First-principles data

Ga2AlP3 (space group Cc), (010) surface, 5.8 Å film / PBEsol / VBM depth below vacuum 5.47 eV
Ba2NH (space group R3m), neutral Ba vacancy (site 1 of 2), 28-atom cell / PBEsol+SOC / net spin magnetic moment per cell 1.977 Bohr magnetons / maximum local spin moment 0.334 Bohr magnetons / maximum absolute local orbital moment 0.015 Bohr magnetons
In2Ga5As2Sb5 (space group P1), Si substituting for Ga (site 2 of 5), 1 in 10 / r2SCAN / a-axis lattice constant 4.379 Å / lattice parameter b 9.565 Å / c-axis lattice parameter 10.58 Å / average distance from the dopant site to its 4 nearest neighbors 2.507 Å / change in cell volume per atom -0.065 %
monoclinic Cu2 In1 Si1 (space group P21/m, No. 11) / r2SCAN / formation energy 0.03 eV atom⁻¹
La4HfZrRu2As4O4 (space group I-42m) / vdW-DF (remark: doubtful: it includes the strain energy of another functional's geometry) / mixing energy relative to La2ZrRuAs2O2 and La2HfRuAs2O2 in the P-4m2 structure -0.204 meV per atom
tetragonal Al1 Rh2 Ta1 (space group P4/mmm, No. 123) / LDA (remark: doubtful: it includes the strain energy of another functional's geometry) / formation energy -0.81 eV atom⁻¹
(11-20)-oriented rhombohedral K1 Pr1 S2 surface (space group R-3m, No. 166), 4.1 Å thin film / SevenNet-0 (machine-learned potential) / surface formation energy 0.54 J/m2
rhombohedral As4 S3 Si1 Y8 (space group R-3m, No. 166), neutral S on the As site (SAs) (site 1 of 2), calculated in a cell of 32 atoms / r2SCAN+SOC / density of states within about 0.4 eV of the Fermi energy 0.254 states/eV per atom